rev-vdW-DF2 gives ScCu4In (No. 216) a theoretical band gap of 0.00 eV.

TPSSh predicts that Pd3PtAg2S6 (No. 164) has an energy of mixing from Pd2AgS3 and Pt2AgS3 in the P-3m1 structure of -10.39 meV/atom.

optB88-vdW predicts that YRhBC (No. 129) has a volume of 13.3 Å³ per atom.

PET-OMat-S (machine-learned potential) gives CoSn (No. 11) (on the lattice of AuSn) a lowest optical phonon at the zone centre (negative if imaginary) of 36.34 cm⁻¹.

HISS gives W2RuPt (Cmmm) a density of states within about 0.2 eV of the Fermi level of 0.363 states/eV per atom and a mean Fermi velocity of 7.666 10⁵ m/s.

HISS predicts that Mg2YPt2 (No. 139) (remark: without LO-TO splitting) has a top optical phonon of 360 cm⁻¹.

MACE-MPA-0 (machine-learned potential) gives GaPbIO6 (No. 149) a shear modulus (Hill average) of 40.72 GPa, a Young's modulus (Hill average) of 104.9 GPa, an elastic constant C11 of 180.3 GPa, an elastic constant C12 of 85.69 GPa, an elastic constant C13 of 40.88 GPa and an elastic constant C33 of 99.11 GPa.

rSCAN gives CrCo2Al (No. 225) (+2% biaxial strain in the (001) plane, other dimensions held) a density of states within about 0.2 eV of the Fermi level of 0.681 states/eV per atom, a mean Fermi velocity of 1.933 10⁵ m/s, a spin polarisation near the Fermi level of 81.71 % and a largest spin moment on one atom of 1.731 μB.